Simulation summary

At the PBE+D3(BJ) level, W3NbS4Te4 [Pm] (+1.2% biaxial strain in the (010) plane) shows a computed band gap of 0.00 eV.
According to HSE06, MgZnPI [No. 156] ((0001) plane strained biaxially by +0.8%) has a computed band gap of 1.70 eV.